{"formula": "Ta₂₄NbW₇", "sg": "Fmmm", "xc": "r²SCAN", "bulk modulus [GPa]": 222}
{"formula": "Ba3Pd2Zn3", "sg": "Cmcm", "xc": "PBEsol", "volume [Å³ per atom]": 26.2}
{"formula": "BaGeTeO₆", "sg": "P312", "xc": "HSE06", "theoretical least direct gap [eV]": 5.19, "theoretical band gap with spin-orbit coupling [eV]": 5.02}
{"formula": "MgCo6Ge6", "sg": "P6/mmm", "case": "(11-20) surface, no spin", "xc": "r²SCAN", "surface energy [J/m²]": 1.70}
{"formula": "InGeSe", "sg": "R-3m", "xc": "r2SCAN+rVV10", "formation energy [eV per atom]": -0.43}
{"formula": "Lu₂ZrO₅", "sg": "P1", "xc": "r²SCAN", "formation energy [eV per atom]": -3.80}
{"formula": "In₂GeSe", "sg": "I-42d", "xc": "evGW0", "theoretical band gap [eV]": 0.44}
{"formula": "Zr4BN3", "sg": "Cmmm", "xc": "r²SCAN", "density [g/cm³]": 6.84, "energy above competing phases [meV/atom]": 44, "cohesive energy [eV/atom]": 7.06, "states at Fermi level [per eV per atom]": 0.25}
{"formula": "AgMg₂InTe₄", "sg": "I-42m", "case": "Mn-for-In substitution", "xc": "the study of a defect (r2SCAN+rVV10, against HSE06's band edges)", "defect's formation energy in mid-gap, under the growth that favours it [eV]": 0.21}
{"formula": "orthorhombic CaTiO3", "sg": "Pnma", "xc": "r2SCANh", "theoretical least direct gap [eV]": 3.68, "density [g/cm³]": 4.08, "energy above competing phases [meV/atom]": -33, "observed": "smallest direct gap = 3.5 eV (orthorhombic perovskite, Gamma-Gamma, approximate), density = 4 g/cm³ (perovskite, approximate)"}
{"formula": "(2 0 1)-oriented HfZr₂N surface", "sg": "C222₁", "xc": "r²SCAN", "surface energy [J/m²]": 1.98}
{"formula": "(1 0 0)-oriented BaWTeO₅F₂ surface", "sg": "P2₁/c", "xc": "r²SCAN", "adsorption energy of H on an anion [eV]": 0.51}
{"formula": "(3 2 1)-oriented Ta₅Ga₃ surface", "sg": "I4/mcm", "xc": "r²SCAN", "surface energy [J/m²]": 2.54}
{"formula": "Ti₄C₃Bi", "sg": "P6₃/mmc", "xc": "r²SCAN", "volume [Å³ per atom]": 12.9}
{"formula": "Nd₈YCr₇O₂₄", "sg": "P-1", "xc": "HSE06", "formation energy [eV per atom]": -3.04}
{"formula": "Zn₂Mo₃O₈", "sg": "P6₃mc", "xc": "HSE06", "magnetic moment [μB per atom]": 0.00}
{"formula": "Tb2Se3", "sg": "Pnma", "xc": "a search for surface states (r2SCAN+rVV10)", "remark": "may differ on a face or cut of like energy; 4f levels left out", "theoretical reach of empty surface states into the gap [eV]": 0.00, "theoretical reach of filled surface states into the gap [eV]": 0.00, "theoretical part of the gap that surface states fill [eV]": 0.00}
{"formula": "Mg₄MnPd₁₅", "sg": "P4/mmm", "xc": "r²SCAN", "remark": "the magnetic order is undecided", "magnetic moment [μB per atom]": 0.00}
{"formula": "LaAgF4", "sg": "P-6", "xc": "TASK", "theoretical excess of the least direct gap over the band gap in TASK [eV]": 0.03}
{"formula": "InGa₂Te₃", "sg": "C2/m", "xc": "HSE06", "theoretical band gap [eV]": 1.86}
{"formula": "AgBiCl4", "sg": "P2/c", "case": "(010) surface", "xc": "r²SCAN", "surface energy [J/m²]": 0.16}
{"formula": "(01-11)-oriented TiIrZn surface", "sg": "P-3m1", "xc": "r²SCAN", "work function [eV]": 3.77}
{"formula": "(1 0 0)-oriented Zr₄Fe₂N surface", "sg": "Fd-3m", "xc": "r²SCAN", "surface energy [J/m²]": 2.21}
{"formula": "BaCdCl4", "sg": "P4/nbm", "xc": "r2SCAN+rVV10", "magnetic moment [μB per atom]": 0.00}